Compound; Symmetry; Case; Method; Remark; Dislocation binding energy for a Fermi level 0.82 eV above the valence band maximum, positive if attractive [eV]; Dislocation binding energy for a Fermi level 1.35 eV above the valence band maximum, positive if attractive [eV]
cubic indium(III) phosphide (InP); F4̄3m; Cu on In's site at the In core of the 90° Shockley partial, Burgers vector 1/6⟨112⟩, line along ⟨110⟩, glide plane (111), core structure: glide set, with the double-period reconstruction, one defect per 16.7 Å of line; HSE06 on r2SCAN geometries; the same calculation in r2SCAN missed its lab check in Si; 1.53; 0.40